Computed values

Formula & Case & Functional & Remark & Result \\
\hline
orthorhombic Pca2₁ Hf0.5Zr0.5O2 & (001) film, -1% biaxial strain, Hf16Zr16O64 SQS cell, homogeneous polarization switching via the tetragonal phase & PBEsol & not checked against measurements & ferroelectric switching barrier 61.3 meV per formula unit; switched charge density along c divided by two (Ps) 57.6 μC cm⁻² \\
HfO2:Si (Pca2₁, Si on 6.25% of cation sites) & film orientation (001), biaxial strain -1%, one Hf30Si2O64 SQS, switching path: uniform, via Pbcm, oxygen through the cation planes & PBEsol & not checked against measurements & ferroelectric switching barrier 181.1 meV per formula unit; energy offset of the reversed-polarization state from the starting state, without dopant migration 1.2 meV per formula unit; switched charge density along c divided by two (Ps) 78.7 μC cm⁻² \\
polar orthorhombic (Pca21) Hf0.5Zr0.5O2 with La on 6.25% of the cation sites and compensating vacancies on 1.56% of the O sites & (001) film at -2% biaxial strain, one quasi-random Hf15Zr15La2O63 cell, uniform polarization reversal with the polar and spacer layers swapping roles & HSE06 on r²SCAN+rVV10 geometries & not checked against measurements & ferroelectric switching barrier 55.1 meV per formula unit \\
ZrO2:Ti (Pca2₁, Ti on 6.25% of cation sites) & (001) film, -3% biaxial strain, Zr30Ti2O64 SQS cell, homogeneous polarization switching via the tetragonal phase & LDA & not checked against measurements & ferroelectric switching barrier 44.0 meV per formula unit; energy offset of the reversed-polarization state from the starting state, without dopant migration 2.6 meV per formula unit; switched charge density along c divided by two (Ps) 66.4 μC cm⁻² \\
wurtzite GaN with 25% Lu on the cation sublattice & zero stress, single Ga36Lu12N48 SQS, lowest-energy unconstrained switching path found, 48 f.u. reversed & PBEsol & not checked against measurements & ferroelectric switching barrier 83.0 meV per formula unit \\
wurtzite Al0.75Sc0.25N with 16.7% La on the cation sublattice & (0001) film, εxx = εyy = +1%, single SQS cell (Al28Sc12La8N48), lowest unconstrained switching pathway found, 48 f.u. switched & r²SCAN+rVV10 & not checked against measurements & ferroelectric switching barrier 26.9 meV per formula unit \\
polar orthorhombic (Pca21) HfO2 with Sn on 6.25% of the cation sites and uncompensated vacancies on 1.56% of the O sites & stress-free, one quasi-random Hf30Sn2O63 cell, uniform polarization reversal through the tetragonal structure & LDA & not checked against measurements; the tetragonal structure is distorted & ferroelectric switching barrier 69.6 meV per formula unit; energy offset of the reversed-polarization state from the starting state, without dopant migration 29.4 meV per formula unit; switched charge density along c divided by two (Ps) 51.9 μC cm⁻² \\
ZrO2 (polar orthorhombic, Pca2_1) co-doped with Gd on 6.25% and Sc on 6.25% of cation sites, with charge-compensating vacancies on 3.12% of the O sublattice & fully relaxed, one Zr28Gd2Sc2O62 SQS, uniform shift-across (SA) switching path through Pbcm, O passing through the cation planes & r²SCAN & not checked against measurements; a more distorted form of the stress-free polar phase is lower & ferroelectric switching barrier 146.9 meV per formula unit; energy offset of the reversed-polarization state from the starting state, without dopant migration -1.5 meV per formula unit; switched charge density along c divided by two (Ps) 70.7 μC cm⁻² \\
Pca2₁ ZrO2 with Ce on 6.25% of cation sites, the dopants filling neighbouring cation planes one after another along b & Zr30Ce2O64 simulation cell under stress-free conditions, homogeneous 180° switching with the roles of the ferroelectric and spacer layers reversed & HSE06 on r²SCAN+rVV10 geometries & not checked against measurements & ferroelectric switching barrier 32.6 meV per formula unit \\
Zn-Hf co-doped wurtzite AlN with 16.7% Zn and 16.7% Hf on the cation sites & zero stress, single Al32Zn8Hf8N48 SQS, lowest-energy unconstrained switching path found, 48 f.u. reversed & r²SCAN & not checked against measurements & ferroelectric switching barrier 69.9 meV per formula unit \\
wurtzite GaN with Mg on 8.33% of the cation sites and Ti on 8.33% of the cation sites & stress-free, one quasi-random Ga40Mg4Ti4N48 cell, lowest unconstrained path found for polarization reversal in 48 formula units & LDA & not checked against measurements & ferroelectric switching barrier 101.9 meV per formula unit \\
polar Pca2₁ phase of ZrO2 with 6.25 cat.% Y and compensating vacancies on 1.56% of O sites & (001) film, εxx = εyy = -2%, single SQS cell (Zr30Y2O63), lowest unconstrained switching pathway found, 32 f.u. switched & r²SCAN & not checked against measurements & ferroelectric switching barrier 26.3 meV per formula unit \\